Simulation summary

Compound; Space group; System; Theory; Remark; Result
Zr3CN2; P-3m1, #164; -; DFT-LDA; -; density of states N(E) averaged over approximately EF ± 0.4 eV 0.296 states/eV per atom
Sn3Mn2La9; P-3m1, #164; -; SG4; -; density of states N(E) averaged over approximately EF ± 0.4 eV 0.756 states/eV per atom
W3TaS5Te3; P3m1, #156; -1.5% biaxial strain in the (0001) plane; DFT-LDA; -; density of states N(E) averaged over approximately EF ± 0.4 eV 0.227 states/eV per atom
GeSi4C2; R3m, #160; +1% biaxial strain in the (0001) plane; GFN1-xTB (tight binding); -; density of states N(E) averaged over approximately EF ± 0.4 eV 0.160 states/eV per atom
Hf4Nb3C6; R-3m; on the lattice of Al4Nb3C6; r2SCAN meta-GGA; -; density of states N(E) averaged over approximately EF ± 0.4 eV 0.407 states/eV per atom
Ni3O8; R-3; -; vdW-DF2; -; "density of states N(E) averaged over approximately EF ± 0.4 eV 0.364 states/eV per atom; spin polarisation of the electronic states near the Fermi level 50.75 %; largest local magnetic moment (spin contribution) 1.065 μ_B"
pentaniobium trisilicide; I4/mcm, #140; +3% uniaxial strain along [100], other dimensions held; HSE06 hybrid DFT; -; "density of states N(E) averaged over approximately EF ± 0.4 eV 0.339 states/eV per atom; elastic strain energy 17.52 meV/atom; uniaxial stress (tension positive) 11.34 GPa"
CoIr9Ru2; P4/mmm, #123; at 3 GPa; DFT (PBEsol); -; "density of states N(E) averaged over approximately EF ± 0.4 eV 0.978 states/eV per atom; spin polarisation of the electronic states near the Fermi level -0.51 %; largest local magnetic moment (spin contribution) 0.529 μ_B"
HfZrC2; P-3m1; -; r2SCAN meta-GGA; -; "density of states N(E) averaged over approximately EF ± 0.4 eV 0.164 states/eV per atom; ΔE vs. P63/mmc order 8.872 meV/atom"
MnFe2Ni8; C2/m; -; TM; -; "density of states N(E) averaged over approximately EF ± 0.4 eV 0.913 states/eV per atom; spin polarisation of the electronic states near the Fermi level -45.89 %; largest local magnetic moment (spin contribution) 3.248 μ_B"
MgZr2Pt4Zn; R3m; R3m order with 25% unlike pairs; r²SCAN+SOC; -; density of states N(E) averaged over approximately EF ± 0.4 eV 0.470 states/eV per atom
CdHf3C2; P63/mmc, #194; +0.8% biaxial strain in the (11-20) plane; r2SCAN meta-GGA; -; "density of states N(E) averaged over approximately EF ± 0.4 eV 0.328 states/eV per atom; elastic strain energy 2.021 meV/atom; direction-averaged in-plane stress σip (positive for tension) 2.484 GPa"
AlPd3Ni3Ti5; Imm2, #44; at 9 GPa; DFT (PBEsol); -; density of states N(E) averaged over approximately EF ± 0.4 eV 1.016 states/eV per atom
Au2Ni2TeO6; C2/m; on the lattice of Ag2Ni2TeO6; r2SCAN meta-GGA; -; "density of states N(E) averaged over approximately EF ± 0.4 eV 0.218 states/eV per atom; spin polarisation of the electronic states near the Fermi level 37.38 %; largest local magnetic moment (spin contribution) 1.593 μ_B"
cobalt oxyfluoride; P41212, #92; -; OFR2; not the ground state; "density of states N(E) averaged over approximately EF ± 0.4 eV 0.487 states/eV per atom; spin polarisation of the electronic states near the Fermi level -10.20 %; largest local magnetic moment (spin contribution) 1.673 μ_B"
AlPd2Ge; P21/c, #14; -; DFT (PBEsol); -; "density of states N(E) averaged over approximately EF ± 0.4 eV 0.266 states/eV per atom; Voigt–Reuss–Hill shear modulus 51.27 GPa; Young's modulus (Voigt–Reuss–Hill average) 137.2 GPa; Poisson's ratio (Hill) 0.338; aggregate compressional wave velocity VP 4.994 km/s; polycrystalline shear wave velocity 2.472 km/s"